Computed values

We ran rVV10 on monoclinic Nb₂FeS₆ [Cm] (uniaxial strain ε = -1.6% along [010]) (remark: doubtful) and found that its electron effective mass is 1.08 m_e. When tetragonal digallium pentatelluride [I4/m] (uniaxial strain ε = +2% along [100]) is calculated with mBJ (remark: doubtful), the electron effective mass is 0.24 m_e. When orthorhombic IrAsS [Pmn2₁] is calculated with revTPSS, the electron effective mass is 0.56 m_e. We ran r2SCAN+D3(BJ) on triclinic C₁₀H₆Se₂ [P-1] (under an applied pressure of 1 GPa) and found that its electron effective mass is 1.23 m_e. When rhombohedral BiInZn₃Se₆ [R3] (fixed Zn₃TlInSe₆ cell) is calculated with r²SCAN, the electron effective mass is 0.23 m_e. When hexagonal LiInO₂ [P6₃/mmc] (fixed YLiO₂ cell) is calculated with HSE, the electron effective mass is 0.32 m_e. We ran GGA-PBEsol on tetragonal AgYBa₂O₄ [P4/mmm] and found that its electron effective mass is 1.24 m_e. We ran LDA+U on Li8ZrSnO8 [Amm2] and found that its electron effective mass is 0.71 m_e. We ran r2SCAN+D3(BJ) on C13H10N4O5 [C2] (remark: doubtful) and found that its electron effective mass is 3.88 m_e. When La3Al15Si5O37 [Cc] is calculated with GGA-PBEsol (remark: doubtful: the cell isn't fully relaxed), the electron effective mass is 0.54 m_e. When PbZrSi2O7 [C2] is calculated with HSE, the electron effective mass is 1.08 m_e. We ran r²SCAN on tetragonal MnPbBaO₄ [I4mm] (remark: doubtful: the gap is so narrow that the bands may be inverted) and found that its electron effective mass is 0.43 m_e.